Simulation summary

- hexagonal GaPtSc [P-6m2], Mg substituting for Sc, 1 of 12 replaced: r2SCAN meta-GGA unit-cell parameter a 4.351 Å, c lattice constant 3.150 Å, mean distance between the dopant and its 14 nearest neighbours 2.991 Å, relative change in mean atomic volume -0.395 %
- Sr2Cu3O5 [Cmmm], Br substituting for O (site 1 of 3), 10% Br: r2SCAN meta-GGA unit-cell parameter a 3.854 Å, cell parameter along the b axis 22.84 Å, c lattice constant 3.505 Å, mean distance between the dopant and its 2 nearest neighbours 2.710 Å, relative change in mean atomic volume 16.94 %
- tetragonal Cu<sub>2</sub>ScYO<sub>2</sub>Se<sub>2</sub> [P4mm], La substituting for Y, 1 of 4 replaced: r2SCAN meta-GGA unit-cell parameter a 3.803 Å, c lattice constant 8.757 Å, mean distance between the dopant and its 4 nearest neighbours 2.391 Å, relative change in mean atomic volume 1.597 %
- trigonal Bi<sub>3</sub>Te<sub>2</sub>S [P-3m1], Pt substituting for Bi (next to 3 S), 1 of 18 replaced: r²SCAN+rVV10 unit-cell parameter a 4.291 Å, c lattice constant 23.52 Å, mean distance between the dopant and its 3 nearest neighbours 2.452 Å, relative change in mean atomic volume -2.638 %
- tetragonal AgAu<sub>2</sub>Pd<sub>9</sub> [P4/mmm]: r2SCAN meta-GGA unit-cell parameter a 3.958 Å, c lattice constant 11.88 Å
- rhombohedral Cr<sub>3</sub>Ta<sub>4</sub>C<sub>7</sub> [R3]: r2SCAN meta-GGA unit-cell parameter a 8.185 Å, c lattice constant 7.562 Å
- monoclinic NiIr<sub>2</sub>La<sub>2</sub> [C2/m]: r2SCAN meta-GGA unit-cell parameter a 7.106 Å, cell parameter along the b axis 8.653 Å, c lattice constant 4.277 Å
- triclinic HgCd<sub>5</sub>Te<sub>6</sub> [P1]: HSE06 hybrid DFT unit-cell parameter a 4.644 Å, cell parameter along the b axis 8.036 Å, c lattice constant 12.28 Å
- trigonal Bi<sub>3</sub>Sb<sub>3</sub>Se<sub>2</sub>Te<sub>7</sub> [P3m1], I substituting for Te (site 3 of 7), 1 of 21 replaced: r²SCAN+D3(BJ) unit-cell parameter a 4.310 Å, c lattice constant 30.64 Å, mean distance between the dopant and its 3 nearest neighbours 3.249 Å, relative change in mean atomic volume 1.032 %
- orthorhombic ordered MgS<sub>0.25</sub>Te<sub>0.75</sub> [Pmm2]: HSE06 hybrid DFT unit-cell parameter a 4.424 Å, cell parameter along the b axis 8.911 Å, c lattice constant 6.205 Å
- monoclinic HgCd<sub>3</sub>Mg<sub>2</sub>S<sub>6</sub> [Cm]: HSE06 hybrid DFT unit-cell parameter a 15.16 Å, cell parameter along the b axis 4.126 Å, c lattice constant 9.771 Å
- tetragonal Ti<sub>6</sub>CBi<sub>2</sub> [I4/mmm]: DFT (PBEsol) unit-cell parameter a 5.949 Å, c lattice constant 8.330 Å, ρ<sub>calc</sub> 8.081 g cm⁻³, mean NN distance 2.317 Å, smallest interatomic separation 2.132 Å
- Zr5Ge3 [P63/mcm]: r2SCAN meta-GGA unit-cell parameter a 8.084 Å, c lattice constant 5.612 Å [measured: a = 7.99 Å]
- rhombohedral CoRuTa<sub>2</sub>Si<sub>2</sub> [R-3m]: r2SCAN meta-GGA unit-cell parameter a 3.931 Å, c lattice constant 21.72 Å, ρ<sub>calc</sub> 9.906 g cm⁻³, mean NN distance 2.489 Å, smallest interatomic separation 2.487 Å
- tetragonal Li<sub>2</sub>Rb<sub>2</sub>STe [P4mm]: DFT (PBEsol) unit-cell parameter a 4.624 Å, c lattice constant 7.608 Å, ρ<sub>calc</sub> 3.516 g cm⁻³, mean NN distance 2.912 Å, average distance from S to its 4 nearest neighbors 2.627 Å
- hexagonal Ir<sub>3</sub>NbY<sub>2</sub> [P6<sub>3</sub>/mmc], Ta substituting for Y, 1 of 12 replaced: DFT (PBEsol) unit-cell parameter a 5.527 Å, c lattice constant 8.245 Å, mean distance between the dopant and its 16 nearest neighbours 3.158 Å, relative change in mean atomic volume -0.754 %